DFT results

## tetragonal Sc4TiN4 (space group I4/m, tetragonal)
r²SCAN results
mean imaginary dielectric constant ε₂ due to interband transitions at wavelengths of 800 to 2500 nm: 20

## monoclinic ordered Y3PTe1.5Se0.5 (space group C2/m, monoclinic)
r2SCAN+rVV10 results
mean imaginary dielectric constant ε₂ due to interband transitions at wavelengths of 800 to 2500 nm: 16

## tetragonal Pt9Ga2Sn (space group P4/mmm, tetragonal)
r²SCAN results
mean imaginary dielectric constant ε₂ due to interband transitions at wavelengths of 800 to 2500 nm: 24

## Y3PdPt2Sn3 (space group P-62m)
r²SCAN results
mean imaginary dielectric constant ε₂ due to interband transitions at wavelengths of 800 to 2500 nm: 23

## LiZrPd (space group P4/nmm)
r²SCAN results
mean imaginary dielectric constant ε₂ due to interband transitions at wavelengths of 800 to 2500 nm: 36

## tetragonal WNi2Ir (space group I-4m2, tetragonal)
r²SCAN results
mean imaginary dielectric constant ε₂ due to interband transitions at wavelengths of 800 to 2500 nm: 37

## hexagonal Sc3Pd2PtGa3 (space group P-62m, hexagonal)
r²SCAN results
mean imaginary dielectric constant ε₂ due to interband transitions at wavelengths of 800 to 2500 nm: 26

## orthorhombic Mo4P3 (space group Pnma, orthorhombic)
r²SCAN results
mean imaginary dielectric constant ε₂ due to interband transitions at wavelengths of 800 to 2500 nm: 46

## HfNi3Ga2 (space group P63/mmc)
r²SCAN results
mean imaginary dielectric constant ε₂ due to interband transitions at wavelengths of 800 to 2500 nm: 30

## Sc3ZnAl2 (space group P4/mmm)
r²SCAN results
mean imaginary dielectric constant ε₂ due to interband transitions at wavelengths of 800 to 2500 nm: 20

## tetragonal Ta3W2Ru (space group P4/mmm, tetragonal)
r²SCAN results
mean imaginary dielectric constant ε₂ due to interband transitions at wavelengths of 800 to 2500 nm: 43

## orthorhombic Cu3Zn2Al (space group Cmmm, orthorhombic)
r²SCAN results
mean imaginary dielectric constant ε₂ due to interband transitions at wavelengths of 800 to 2500 nm: 7.8